First-principles data

With r2SCAN, we obtain for monoclinic K$_{3}$AgF$_{7}$ (Cm, monoclinic) a depth of the other spin channel's band edge below the valence band maximum of 0.01 eV and a width of the fully spin-polarized energy window above the CBM of 0.10 eV. Calculations on triclinic NaPuGe$_{2}$Br$_{8}$ (P$\bar{1}$, triclinic) with r²SCAN+U yield a depth of the other spin channel's band edge below the valence band maximum of 0.18 eV and a width of the fully spin-polarized energy window above the CBM of 1.32 eV. With r2SCAN, we obtain for trigonal CsLiRhF$_{6}$ (P312, trigonal) a depth of the other spin channel's band edge below the valence band maximum of 0.28 eV and a width of the fully spin-polarized energy window above the CBM of 2.20 eV. With r²SCAN+U, we obtain for Cs2NpO2(SO4)2 (P21/c) a depth of the other spin channel's band edge below the valence band maximum of 0.04 eV and a width of the fully spin-polarized energy window above the CBM of 0.40 eV. With r²SCAN+U, we obtain for CeNa₂Cl₅ (Cmcm, no. 63) a depth of the other spin channel's band edge below the valence band maximum of 1.69 eV and a width of the fully spin-polarized energy window above the CBM of 0.84 eV. Calculations on Rb3(O2)F2 (Immm) with r2SCAN yield a depth of the other spin channel's band edge below the valence band maximum of 0.46 eV and a width of the fully spin-polarized energy window above the CBM of 2.77 eV. With r²SCAN+U+rVV10, we obtain for FeBr2·4H2O (P21/c) a depth of the other spin channel's band edge below the valence band maximum of 0.81 eV and a width of the fully spin-polarized energy window above the CBM of 0.00 eV. With r²SCAN+U, we obtain for CuY₂B₄O₁₀ (P2₁/c, no. 14) a depth of the other spin channel's band edge below the valence band maximum of 0.11 eV and a width of the fully spin-polarized energy window above the CBM of 3.25 eV. With r2SCAN, we obtain for tetragonal YPaV$_{2}$O$_{8}$ (I$\bar{4}$m2, tetragonal) a depth of the other spin channel's band edge below the valence band maximum of 3.17 eV and a width of the fully spin-polarized energy window above the CBM of 0.06 eV. Calculations on triclinic LiCuP$_{3}$O$_{9}$ (P$\bar{1}$, triclinic) with r²SCAN+U yield a depth of the other spin channel's band edge below the valence band maximum of 0.02 eV and a width of the fully spin-polarized energy window above the CBM of 3.14 eV. With r²SCAN+rVV10, we obtain for Ra2NpS6 (P42/nmc) a depth of the other spin channel's band edge below the valence band maximum of 0.23 eV and a width of the fully spin-polarized energy window above the CBM of 0.67 eV. With r²SCAN+rVV10, we obtain for Ba3YbInS6 (R-3c) a depth of the other spin channel's band edge below the valence band maximum of 0.05 eV and a width of the fully spin-polarized energy window above the CBM of 2.82 eV.